Calculated properties

crystal  symmetry  case  theory  remark  result
the reaction Al(C2H5)3* → Al(C2H5)2* + C2H5* on Al-terminated Al3Ta(110) precovered with 7.2 Cl per nm²  -  1.4 nm² cell  harmonic transition-state theory on rev-vdW-DF2  this method missed its lab check on clean surfaces' barriers; the barrier may be far too high, as the path may not begin at the reactant's lowest pose; the surface itself rearranges; counts from the reactant's rearranged layer; the top may be too high, as its layer is in a higher form than the reactant's; may include a further rebuilding of the surface; any barrier to entering the layer is left out; may be too fast, as any rise to the separated fragments isn't counted  log10 of the reaction probability per collision from the gas (300 °C, if the layer doesn't block it) -5.7
otherwise H-covered 4H-SiC(11-20)  -  band of the Si-H stretch of SiH bonded to three C (the higher in wavenumber of 2 such; 2 modes per cell) beside the reacting site before the step SiH4(g) → SiH3* + H* (at two bonded surface atoms (bare Si and bare C)), 1.1 nm² cell  r2SCAN+rVV10  -  harmonic wavenumber (intensity-weighted mean) 2197 cm-1; anharmonic wavenumber (Morse estimate) 2119 cm-1; harmonic wavenumber with D in place of H 1580 cm-1
reaction Ti(N(CH3)2)2Cl2* → Ti(N(CH3)2)Cl2* + N(CH3)2* on Si-terminated C54-TiSi2(111) precovered with 8.8 Cl per nm²  -  in-plane cell area 1.36 nm²  optB88-vdW//rev-vdW-DF2  the same calculation in rev-vdW-DF2 missed its lab check on clean surfaces' barriers; the surface itself rearranges; the layer rearranges into a lower form than its reference; counts from the reactant's rearranged layer; the top may be too high, as its layer is in a higher form than the reactant's; the search may have missed a lower arrangement of the layer; may include a further rebuilding of the surface; DFT didn't follow the whole path  activation barrier from the adsorbed reactant 3.89 eV
amorphous Si2N2O surface bearing 1.7 NH2 groups, 3.4 OH groups and 3.4 NH groups per square nanometer  -  etch step (*O)Si(OH)3 + H2O(g) + H2O(g) → *OH + H2O(g) + Si(OH)4(g) (H2O breaking the last Si-O back bond, with a second H2O as the proton's relay; once the site has reacted with 2 H2O), Si site with initial Si-O bond lengths of 1.62, 1.63, 1.63 and 1.68 Å, cleavage of the 1.68 Å bond, 1.18 nm² surface cell  RPBE//r2SCAN+rVV10  r2SCAN+rVV10 missed its lab check on barriers; a higher saddle may lie on the way; its edge-sharing tetrahedra may be unusually reactive; one patch of a glass that a learned potential made; one site of one small amorphous model; the saddle covers only a later part of the step; the saddle covers only part of the step; the surface is metastable, as it has a lower form  reverse barrier (from the adsorbed products) 2.83 eV
clean Ta-terminated θ-TaN(0001)  -  ordered monolayer of the carboxylic acid C11H5F17O2 (R-COOH → RCOO* + ½ H2, R = 1H,1H,2H,2H-perfluorodecyl), coverage 3.84 molecules nm⁻², 2 per surface cell  rev-vdW-DF2  this kind of calculation missed its lab check; such tilts were far too large; a carboxylate has bent over, and binds through its carbon too  mean tilt of the tails from the surface normal 18 degrees
the aqueous oxidation of the Si-Sb bond of SiH2(OH)-SbH2 (a cluster model of antimony-doped silicon) by H2O2 with F⁻  -  3 further explicit waters, etchant at 1 mol/L, its parts already together, multistep oxidation  LC-ωPBE-D3(BJ)/SMD//B3LYP-D4  this method missed its lab check; a structure keeps a stray imaginary mode  Gibbs energy of the reactant complex relative to the separated reactants (25 °C) 6.8 kJ/mol
amorphous In-Ga mixed oxide with a molar In-to-Ga ratio of 2:1  -  O atom (bonded to 2 In and 1 Ga; 3.24 Å from the defect) at an O vacancy (charge +2; the missing O was bonded to 1 In and 2 Ga; nearest metals Ga at 2.1 Å, Ga at 2.2 Å, In at 2.3 Å, Ga at 3.2 Å and In at 3.5 Å)  r2SCAN  not checked against measurements; a learned potential made the glass; without the cell's charged background, about 0.2 eV higher per unit of positive charge; with the core hole its sign may differ  initial-state O 1s binding-energy shift (relative to its element's mean in the defect-free film) 0.09 eV; initial-state O 1s binding-energy shift (relative to the same atom without the defect) -0.09 eV
the aqueous oxidation of the Si-Si bond of Si(SiH3)3-SiH3 (a cluster model of silicon) by H2O2 with F⁻  -  3 further explicit waters, etchant at 1 mol/L, its parts already together, multistep oxidation  PBE0-D3(BJ)/SMD//B3LYP-D4  this method missed its lab check  Gibbs energy barrier at 25 °C (largest rise from the reactants or any minimum reached first) 88.2 kJ/mol; log10 of the Eyring rate per bond in s⁻¹ (25 °C, 1 mol/L of preassociated etchant) -2.7
NbSi2  P6222, #180  point defect N_{i}  RPBE  not checked against measurements  formation energy relative to that of N's most stable site (extreme Nb-rich limit, where a native defect costs no energy) 0.09 eV
second transition state in the aqueous oxidation of the Si-H bond of SiH(SiH3)2-H (a cluster model of silicon) by HO2⁻  -  no further explicit waters, etchant at 1 mol/L, multistep oxidation; at this point: H-O forms, Si-H breaks and O-O breaks  ωB97M-V/SMD//B3LYP-D4  probably too high, as this functional overestimates saddles with a long O-O bond  Si-H Wiberg bond order (bond to the leaving group) 0.47; intrinsic atomic orbital charge on the central Si 0.55 e; intrinsic atomic orbital charge on the leaving H -0.17 e
amorphous In-Ga mixed oxide with a molar In-to-Ga ratio of 3:1  -  In atom (bonded to 4 O; 3.26 Å from the defect) at an O vacancy holding two H (charge +2; as one H on metal and a hydroxyl; the missing O was bonded to 2 In and 2 Ga; nearest metals Ga at 1.8 Å, In at 2.4 Å, Ga at 2.4 Å, In at 2.4 Å and Ga at 3.4 Å)  r2SCAN  not checked against measurements; a learned potential made the glass; without the cell's charged background, about 0.2 eV higher per unit of positive charge; with the core hole its sign may differ  initial-state In 1s binding-energy shift (relative to its element's mean in the defect-free film) 0.41 eV; initial-state In 1s binding-energy shift (relative to the same atom without the defect) 0.16 eV
isolated Bi adatom at the A step of stepped Hf(0001) (square microfacet)  -  -  transition-state theory on RPBE with PBEsol's prefactor  the same calculation in r2SCAN+rVV10 missed its lab check on barriers; the slab's magnetism may be an artefact; the prefactor is assumed, and may be tenfold off  rate per path of descending the step by exchange (25 °C) 260 s⁻¹; rate per path of descending the step by exchange (100 °C) 22000 s⁻¹; rate per path of descending the step by exchange (250 °C) 3.3e+06 s⁻¹; rate per path of descending the step by exchange (400 °C) 5.5e+07 s⁻¹
Mo(110) with half a monolayer of O adsorbed at three-fold hollows in a (2×1) pattern  -  N atom (bonded to 2 C and Si) of intact adsorbed SiH3(NMe2), 0.89 nm⁻² coverage  r2SCAN ΔSCF on r2SCAN+rVV10 geometries  its lab check passed, but had no case like this; at best metastable, as a reacted form is lower  core-level N 1s binding energy (from the Fermi level, calibrated to one measured line) 398.64 eV
rhombohedral Sb2Te3  -  point defect Au_{Sb}  r2SCAN+rVV10  -  Bader charge of the Au atom (defect charge -2) -0.27 e
amorphous oxide with a metal composition of In:Ga:Zn = 5:1:3  -  Zn atom (bonded to 5 O; 3.73 Å from the defect) at an O vacancy holding one H (charge -1; as H on metal; the missing O was bonded to 2 In and 2 Zn; nearest metals Zn at 1.7 Å, Zn at 2.0 Å, In at 2.3 Å, In at 2.4 Å and Ga at 3.5 Å)  r2SCAN  such values missed their lab check; a learned potential made the glass; it may ionize in a larger cell; metals trap two of the electrons, and in HSE06 such forms are almost never as stable as charge +1  quadrupole coupling C_Q of ⁶⁷Zn 18.7 MHz; field-gradient asymmetry η 0.65
hydroxylated wurtzite ZnO(0001) (5.6 bridging OH/nm²)  -  Hf atom (bonded to 4 Cl, and to O of the surface) of intact adsorbed HfCl4, 0.92 nm⁻² coverage  r2SCAN ΔSCF on r2SCAN+rVV10 geometries  not checked against measurements; the slab has an unscreened polarization field; a bond of the surface opens; less sure, as electrons probably drifted into a level that the hole pulls down; less sure for a transition metal in a compound  core-level Hf 4f7/2 binding-energy shift (relative to Hf bonded to 4 Cl in gaseous HfCl4) -4.07 eV; final-state (screening) part of the Hf 4f7/2 shift (relative to Hf bonded to 4 Cl in gaseous HfCl4) -1.19 eV
Ni segregant at the N-terminated Mo(110)/WC-type TaN(0001) coincidence interface  -  area per solute 1.05 nm², supercell with 15:14 surface cells, rotation angle 0.4°, in-plane strains in TaN of 1.4% and -0.7%  r2SCAN  not checked against measurements; an idealized interface, with no sites tried inside the TaN  segregation energy from a substitutional site in bulk Mo (negative if bound) (most stable site) -0.57 eV
hydroxylated bixbyite In2O3(111), with 3.4 bridging OH per nm²  -  reaction O-H* + InMe2(dmp) → O-InMe2* + NMe2Pr (first ligand exchange; dmp = 3-dimethylaminopropyl), 1.78 nm² cell  r2SCAN+rVV10  a bond of the adsorbed molecule has already changed  zero-point correction to the adsorption energy before reaction -0.02 eV
β-Si3N4(0001) with NH2 and NH coverages of 6.0 and 6.0 nm⁻²  -  band of the twist of CH2 bonded to C and Ru (mixed with the rock of CH2 bonded to C and Ru; the lower in wavenumber of 2 such; one mode per cell) at the reacting site after the step Ru(dmbd)(CO)3 → Ru(dmbd)(CO)2* + CO (dmbd = 2,3-dimethylbutadiene), in-plane cell area of 1.5 nm²  PBEsol  such values missed their lab check in r2SCAN+rVV10; the product may have lower forms  harmonic wavenumber 756 cm-1
aqueous conversion of [Co(C3H4N2)(OH)(H2O)4]²⁺ (octahedral, singlet, ligand bound by 1 ring N, protonated at ring N) to [Co(C3H3N2)(H2O)5]²⁺ (octahedral, quintet, ligand bound by 1 ring N)  -  balanced by liquid water; ligand, in any protonation state: imidazole  LC-ωPBE-D3(BJ)/SMD//B3LYP-D4 with no outer waters  not checked against measurements  standard Gibbs energy change at 25 °C -19.3 kJ/mol
transition state of the gas-phase protolysis Cu(hfac)(cod) + HI → Cu(cod)I + Hhfac  -  singlet path; Hhfac: hexafluoroacetylacetone (enol), cod: 1,5-cyclooctadiene, hfac: hexafluoroacetylacetonate  ωB97X-D3(BJ)  -  magnitude of the imaginary frequency 139 cm-1; total Hirshfeld charge on the first reactant's atoms -0.06 e
aqueous cleavage of the Si-O bond of SiF-O at a corner of the prism Si6O9, on the edge between its two triangles, whose other corners bear H (a cluster model of SiO2) by acid hydrolysis with H3O⁺  -  explicit solvation by 3 further H2O, 1 mol dm⁻³ etchant, by an associative mechanism  ωB97M-V/SMD//B3LYP-D4  this method missed its lab check; probably too high, as the hydronium must stay beside the bond  Gibbs energy of the product complex relative to the separated reactants (25 °C) 41.3 kJ/mol
silanol-terminated SiO2(101) in the α-cristobalite structure, αOH = 4.9 OH/nm² (single silanols only)  -  reaction O-SiHMe2* + O3 → O-SiHMe(OOOMe)* (oxidant's insertion; following O-H* + SiH2Me2 → O-SiHMe2* + H2; the grafted Si is bonded to one O of the surface), A = 1.63 nm² per surface cell  r2SCAN+rVV10  not checked against measurements; a lower path may exist; a spin crossing wasn't calculated; one determinant describes ozone poorly; other bonds change too  activation barrier (from the adsorbed state) 0.83 eV; transition-state energy (relative to the separated reactants) 0.46 eV; reverse barrier 3.56 eV; overall barrier (largest rise from any state to a later one) 0.83 eV
gaseous C5Me5H  -  name: pentamethylcyclopentadiene  G0W0@ωB97X-D3(BJ)//ωB97X-D3(BJ)  -  binding energy of occupied level 13 (counted from the highest, with levels of like energy grouped) 15.6 eV; binding energy of occupied level 14 (counted from the highest, with levels of like energy grouped) 16.5 eV; binding energy of occupied level 15 (counted from the highest, with levels of like energy grouped) 17.1 eV; binding energy of occupied level 16 (counted from the highest, with levels of like energy grouped) 19.8 eV; binding energy of occupied level 17 (counted from the highest, with levels of like energy grouped) 20.0 eV
gaseous Si(CF3)4  -  name: tetrakis(trifluoromethyl)silane  G0W0@ωB97X-D3(BJ)//ωB97X-D3(BJ)  not checked against measurements  binding energy of occupied level 7 (counted from the highest, with levels of like energy grouped) 20.3 eV; binding energy of occupied level 8 (counted from the highest, with levels of like energy grouped) 20.9 eV; binding energy of occupied level 9 (counted from the highest, with levels of like energy grouped) 22.3 eV; binding energy of occupied level 10 (counted from the highest, with levels of like energy grouped) 24.3 eV; binding energy of occupied level 11 (counted from the highest, with levels of like energy grouped) 25.0 eV; binding energy of occupied level 12 (counted from the highest, with levels of like energy grouped) 39.0 eV
amorphous oxide with a metal composition of In:Ga:Zn = 4:1:1  -  O atom (bonded to 4 In; 2.65 Å from the defect) at an O vacancy with one H 3.5 Å away (charge -1; as H on metal; the missing O was bonded to 2 In and 1 Ga; the metals nearest to the vacant site are In at 1.7 Å, In at 1.8 Å, In at 2.1 Å, In at 3.0 Å and In at 3.6 Å)  r2SCAN  not checked against measurements; a learned potential made the glass; it may ionize in a larger cell; metals trap two of the electrons, and in HSE06 such forms are almost never as stable as charge +1; without the cell's charged background, about 0.2 eV higher per unit of positive charge; with the core hole its sign may differ  initial-state O 1s binding-energy shift (relative to its element's mean in the defect-free film) 0.26 eV; initial-state O 1s binding-energy shift (relative to the same atom without the defect) 0.07 eV
cation-codoped polar orthorhombic ZrO2 containing Ba (6.25% of cation sites) and Nb (12.5% of cation sites)  -  stress-free boundary conditions, one quasirandom Zr26Nb4Ba2O64 simulation cell, whole-cell polarization switching that swaps polar and spacer layers  LDA  not checked against measurements  switching barrier 36.5 meV per formula unit; energy of the reversed state relative to the start, with the dopants left in place -0.9 meV per formula unit; spontaneous polarization (half the charge switched along c) 52.6 μC/cm²
Na-substituted CdTe (F-43m, 6.25% Na occupancy on the Cd site, 9.0×10²⁰ cm⁻³)  -  regular array of uncharged dopant atoms, r2SCAN+rVV10-optimized cell of the undoped host, spin-orbit effects omitted  TASK on r2SCAN geometries  not checked against measurements  shift of the valence band edge on doping (aligned at the host's cores) 0.064 eV; spectral weight kept by the valence band edge 97 %; share of the valence band edge on Na 0.1 %; shift of the conduction band edge on doping (aligned at the host's cores) 0.211 eV; spectral weight kept by the conduction band edge 92 %; share of the conduction band edge on Na 0.1 %
monoclinic HfO2  P21/c, #14  Sc_{Hf}-C_{O}, charge +2, spin 1/2, on the O site with 3 Hf at a mean 2.08 Å, about C1 symmetry, nucleus: O with 1 C at 1.37 Å, 1 Hf at 2.17 Å and 1 Sc at 2.24 Å, 1.37 Å from the atom with the most spin  HSE06  -  principal ¹⁷O hyperfine value (smallest in size) 6.37 MHz; principal ¹⁷O hyperfine value (middle in size) 8.23 MHz; principal ¹⁷O hyperfine value (largest in size) -57.8 MHz; core-polarization part of the isotropic ¹⁷O hyperfine coupling 16.8 MHz
H-covered Si(111)  -  reaction GeCl2(g) + H* → GeHCl2* (insertion in a surface bond) at a surface Si atom, 1.15 nm² cell  ωB97M-V//r2SCAN+rVV10  not checked against measurements  activation barrier (from the adsorbed state) 1.22 eV; transition-state energy (relative to the separated reactants) 0.86 eV; reverse barrier 1.73 eV; overall barrier (largest rise from any state to a later one) 1.22 eV
amorphous InGaZnO4 of low density (5.53 g/cm³)  -  Zn atom (neighbours O at 1.91, 1.99 and 2.06 Å; H at 1.63 Å; nearest metal Zn at 2.71 Å; 1.63 Å from the defect) at an O vacancy holding one H (charge -1; as H on metal; the missing O was bonded to 3 In and 1 Zn; nearest metals Zn at 2.1 Å, In at 2.3 Å, In at 2.5 Å, In at 2.5 Å and In at 2.8 Å)  r2SCAN  such values missed their lab check; a learned potential made the glass; it may ionize in a larger cell; metals trap two of the electrons, and in HSE06 such forms are almost never as stable as charge +1  quadrupole coupling C_Q of ⁶⁷Zn -21.6 MHz; field-gradient asymmetry η 0.82
a bilayer of GaSe-type GaInSe2 (Se-In-Ga-Se from the bottom) on SnSe2 midway between AbC AbbA and AbC BccB stacking  -  sites lettered from the bottom, anions in capitals, strained to a common lattice  HSE06-D3(BJ) on r2SCAN+rVV10 geometries  not checked against measurements; sensitive to the layer spacing, which this method didn't relax  energy relative to AbC AbbA stacking 28.87 meV per unit cell